DFT results

r²SCAN+rVV10 run on Ag2CoAlF7 weberite finished: largest atomic spin magnetic moment = 2.697 μB
DD-r²SCANH run on HfSnO4 (#119) finished: calculated largest gap near E_F = 5.940 eV, calculated occupied-unoccupied gap = 5.940 eV
rev-vdW-DF2 run on CdSnSiO5 (#15), Va_Si^0, cell size N_atoms = 48 finished: total spin magnetic moment of the cell = 2 μB, largest atomic spin magnetic moment = 0.393 μB
DFT-LDA run on PdAu6In2 (001) surface (#12), film thickness 8.0 Å finished: electron work function = 5.24 eV